Simulation summary

r2SCAN+rVV10 shifted to the HSE06 gap gives C8H17NSSi (P-1, #2) a refractive index at 589 nm at 46° to the c axis of 1.63, a real part of the refractive index at 589 nm with the electric field 46° off the b axis of 1.73 and a real part of the refractive index at 589 nm with the electric field 52° off the b axis of 1.80. r2SCAN shifted to the HSE06 gap gives stannite Cu2HgGeS4 (I-42m, #121) a no(589 nm) of 3.14 and a refractive index at 589 nm for light polarized along c of 3.19. r2SCAN+rVV10 shifted to the HSE06 gap predicts that HfI2Br2 (P2/c) has a refractive index nb at 589 nm of 2.19, a 589 nm refractive index along an indicatrix axis inclined at 35° to a of 2.26 and a refractive index at 589 nm at 16° to the c axis of 2.32. r2SCAN+U shifted to the HSE06 gap predicts that Li4Mn3Fe(BO3)4 (P1, #1) has a refractive index at 589 nm at 18° to the c axis of 1.73, a 589 nm refractive index along an indicatrix axis inclined at 53° to a of 1.77 and a real part of the refractive index at 589 nm with the electric field 22° off the b axis of 1.77. r2SCAN+rVV10 shifted to the HSE06 gap predicts that KAlP2S6 (Fdd2, #43) has a refractive index for 589 nm light polarised parallel to the a-axis of 2.10, a refractive index nb at 589 nm of 2.18 and a refractive index at 589 nm for light polarized along c of 2.31. r2SCAN shifted to the HSE06 gap predicts that Ba3NpTi2O9 (P-3m1, #164) has a no(589 nm) of 2.39 and a refractive index at 589 nm for light polarized along c of 2.44. r2SCAN+rVV10 shifted to the HSE06 gap gives LiBa2GaS4 (P2_1/m, #11) a refractive index nb at 589 nm of 2.23, a refractive index n at 589 nm for polarisation normal to (100) of 2.27 and a refractive index at 589 nm for light polarized along c of 2.28. r2SCAN shifted to the HSE06 gap gives Ba2RhF8 (C2/m, #12) a refractive index nb at 589 nm of 1.56, a refractive index at 589 nm at 45° to the c axis of 1.59 and a 589 nm refractive index along an indicatrix axis inclined at 25° to a of 1.66. r2SCAN+rVV10 shifted to the HSE06 gap predicts that Cs2CoS2 (Ibam, #72) has a refractive index for 589 nm light polarised parallel to the a-axis of 1.97, a refractive index nb at 589 nm of 1.97 and a refractive index at 589 nm for light polarized along c of 2.15. r2SCAN shifted to the HSE06 gap gives CuMgScSe3 (P2_1/m, #11) a refractive index at 589 nm at 27° to the c axis of 3.06, a refractive index nb at 589 nm of 3.24 and a 589 nm refractive index along an indicatrix axis inclined at 39° to a of 3.29. r2SCAN+U shifted to the HSE06 gap predicts that BaDy2NiO5 (Immm) has a refractive index for 589 nm light polarised parallel to the a-axis of 2.06, a refractive index nb at 589 nm of 2.05 and a refractive index at 589 nm for light polarized along c of 2.08. r2SCAN shifted to the HSE06 gap gives Ba6Rh5O15 (R32, #155) a no(589 nm) of 2.13 and a refractive index at 589 nm for light polarized along c of 2.16. r2SCAN shifted to the HSE06 gap predicts that Sr3B2N4 (Immm, #71) has a refractive index for 589 nm light polarised parallel to the a-axis of 1.94, a refractive index nb at 589 nm of 1.96 and a refractive index at 589 nm for light polarized along c of 2.25. r2SCAN+rVV10 shifted to the HSE06 gap gives Cr2SeS3 (P3m1) a no(589 nm) of 4.60 and a refractive index at 589 nm for light polarized along c of 3.56. r2SCAN+U shifted to the HSE06 gap predicts that Na2NiO2 (Cmc21) has a refractive index for 589 nm light polarised parallel to the a-axis of 2.04, a refractive index nb at 589 nm of 1.89 and a refractive index at 589 nm for light polarized along c of 1.86. r2SCAN+rVV10 shifted to the HSE06 gap predicts that Tl3Dy2AcTe6 (C2/m, #12) has a refractive index nb at 589 nm of 3.38, a 589 nm refractive index along an indicatrix axis inclined at 8° to a of 3.38 and a refractive index at 589 nm approximately along c* of 3.45.